Simulation summary

DFT (PBEsol) run on Zr3Ti3Ge2Si (P-62m) finished: formation energy = -0.9 eV/atom
hybrid DFT (HSE06) run on Pt2Zn4AlSi, (11-20) film, about 10 Å thick (on the ordered crystal's own axes), with Pd for the outermost Pt (remark: doubtful) finished: density of states within about 0.2 eV of the Fermi level = 0.244 states/eV per atom
DFT (r2SCAN) run on La2Ni2Zn (Immm), (100) face, 6.5 Å slab finished: density of states within about 0.2 eV of the Fermi level = 0.773 states/eV per atom
hybrid DFT (HSE06) run on SnSi3C2Ge2 (Fmm2), neutral Si vacancy defect (Vac_Si) (site 1 of 2), 32 atoms per supercell (remark: doubtful: the cells may differ in a second way, such as a distortion that only some of them made, so their differences needn't come from the stated change) finished: density of states within about 0.4 eV of the Fermi level = 0.166 states/eV per atom
GAM run on Ca2MgPd3Sb4 (P-4m2), neutral Sb interstitial, 30-atom cell finished: density of states within about 0.4 eV of the Fermi level = 0.372 states/eV per atom
MACE-MPA-0 (machine-learned potential) run on Mn5ZnGa2 (I4/mmm) finished: lowest optical phonon at the zone centre (negative if imaginary) = 121.6 cm⁻¹
DFT (LDA) run on Cs2Rb2OAt2 (I4/mmm), (100) surface, 5.7 Å film finished: electron affinity = 2.1 eV
hybrid DFT (HSE06) run on MoAl5 (P6_322), substitutional vanadium impurity at the Mo site, on 1 of 6 sublattice sites finished: substitution energy = 0.5 eV